According to r2SCAN+rVV10, a shorted BaTiO3 FeCAP (P4mm phase, (001) orientation) with RuO2-terminated SrRuO3(001) on both sides (single-domain BaO-terminated slab, 25 cation layers thick, cubic perovskite SrRuO3 constrained to the slab's in-plane lattice, abrupt contacts) (remark: not checked against measurements; a band edge is near the Fermi level in r2SCAN+rVV10, so carriers may spill into the film) has an out-of-plane polarisation at the film centre normalised to the bulk value of 77 %.
According to r2SCAN+rVV10, a ferroelectric Pca2_1 Hf0.5Zr0.5O2(001) film sandwiched between W(110) electrodes under short-circuit conditions (8-cation-plane ordered alloy film, W (bcc) strained to match, abrupt contacts, up-polarized single-domain state, P vs. cubic fluorite, top contact with 1/6 added O per terminal cation) (remark: not checked against measurements) has an out-of-plane polarisation at the film centre normalised to the bulk value of 106 %.
At the r2SCAN+rVV10 level, a wurtzite Al0.67Sc0.33N(0001) film sandwiched between two Rh(111) electrodes under short-circuit boundary conditions (8-cation-layer monodomain film, zigzag-chain ordering of the minority cation, abrupt interfaces, face-centered cubic rhodium strained to match) (remark: not checked against measurements) shows an out-of-plane polarisation at the film centre normalised to the bulk value of 100 %.
According to r2SCAN+rVV10, a capacitor at V = 0 (film: wurtzite Zn0.67Mg0.33O (0001), both electrodes: TiN (111) with N termination) (8-cation-layer film, minority cations ordered in zigzag chains, NaCl-type TiN electrodes strained to the film's lattice, monodomain, sharp interfaces) (remark: not checked against measurements; the electrode is strained by up to 6.1%; an electrode reconstructed; a band edge is near the Fermi level in r2SCAN+rVV10, so carriers may spill into the film) has an out-of-plane polarisation at the film centre normalised to the bulk value of 102 %.
According to r2SCAN+rVV10, a shorted capacitor of polar (Pca21) ZrO2 (001) between Ta-ended TaN(111) electrodes (8 cation planes thick, rock-salt TaN strained to fit the film, abrupt single-domain model, polarization counted from cubic fluorite) (remark: not checked against measurements; an electrode reconstructed) has an out-of-plane polarisation at the film centre normalised to the bulk value of 114 %.
According to r2SCAN+rVV10, a shorted capacitor of polar (Pca21) Hf0.5Zr0.5O2 (111) between Ru(0001) electrodes (6 cation planes thick, ordered alloy, hcp Ru strained to fit the film, abrupt single-domain model, polarization counted from cubic fluorite, with 1/2 O added for each outermost cation at its top interface, polarized away from the top interface) (remark: not checked against measurements) has an out-of-plane polarisation at the film centre normalised to the bulk value of 90 %.
At the r2SCAN+rVV10 level, a wurtzite GaN(0001) film sandwiched between two Rh(111) electrodes under short-circuit boundary conditions (8-cation-layer film, fcc Rh electrodes strained to the film's lattice, monodomain, sharp interfaces) (remark: not checked against measurements) shows an out-of-plane polarisation at the film centre normalised to the bulk value of 100 %.
According to r2SCAN+rVV10, a polar Pca2_1 Hf0.5Zr0.5O2(001) slab between the Ti faces of two TiN(111) electrodes shorted together (film thickness 8 cation planes, ordered cation arrangement, misfit strain taken up by rock-salt TiN, sharp interfaces, no domain walls, P measured from cubic fluorite) (remark: not checked against measurements; the film became distorted at an interface) has an out-of-plane polarisation at the film centre normalised to the bulk value of 90 %.